Computed values

[DFT-PBEsol] SrYBS4 (P21/m), neutral S-on-B antisite, 28-atom cell, from the pure elements: formation energy = 3.60 eV